DFT results

When the (001) Sc₄ZrN₄ surface in I4/m (film 8.9 angstroms in thickness) is calculated with DFT-r2SCAN, the surface formation energy is 1.36 J/m^2.
We ran DFT-r2SCAN on the (0001) Sc₆Sn₂O surface in P3̄m1 (film 15.3 angstroms in thickness) and found that its E_vac − EF is 3.82 eV.
We ran DFT-PBEsol on Bi_Mg in MgGeP₂ in I4̄2d (on 1 of 10 sublattice sites) and found that its substitution energy E_sub is 2.83 eV.
When Sn_Ga in ordered Sc₀.₇₅Ga₀.₂₅N in C2/m (on 1 of 4 sublattice sites) is calculated with SevenNet-l3i5 (machine-learned potential), the substitution energy E_sub is 0.82 eV.
We ran DFT-PBEsol on RbBaHgBi in F4̄3m and found that its calculated minimum vertical band gap is 0.967 eV.
We ran PBEsol+SOC on Pt_Be in B3 BeTe (on 1 of 16 sublattice sites) (remark: doubtful: the moment doesn't fit the electron count, so bands are partly filled on this k-mesh) and found that its net spin magnetic moment per cell is 0.811 Bohr magnetons, its largest on-site spin moment is 0.259 Bohr magnetons and its maximum absolute site-resolved orbital moment m_orb is 0.046 Bohr magnetons.
When Au₂AgIn₂Sn in P4̄m2 is calculated with HSEsol, the density of states N(E) averaged over approximately EF ± 0.4 eV is 0.310 states/eV per atom.
We ran DFT-r2SCAN on Fe5Co4 in I4/mmm and found that its lowest q = 0 optical phonon frequency ν_opt (minus sign if imaginary) is 144.7 1/cm.
We ran DFT-r2SCAN on Rh substituting for Co (site 2 of 3) in Ir2Co5 in R-3m (5% Rh) and found that its density of states N(E) averaged over approximately EF ± 0.4 eV is 0.938 states/eV per atom, its spin polarization P close to the Fermi level is -58.83 %, its net spin magnetic moment per cell is 41.26 Bohr magnetons and its largest on-site spin moment is 2.008 Bohr magnetons.
When Ir₄Rh₄Ni in I4/mmm is calculated with DFT-r2SCAN, the lattice parameter a is 8.044 Å, the c-axis lattice parameter is 3.784 Å, the density is 16.80 g/cm3, the average nearest-neighbor distance ⟨dNN⟩ is 2.660 Å and the closest atom–atom distance is 2.655 Å.
We ran BEEF-vdW on Pt substituting for Ni in Ni2SiO4 in Fd-3m (1 in 8) and found that its calculated energy gap between occupied and unoccupied states is 0.089 eV.
When the (100) KNa₂VO₄ surface in I4̄2m (film 14.3 angstroms in thickness) is calculated with DFT-HSE06, the surface formation energy is 0.49 J/m^2.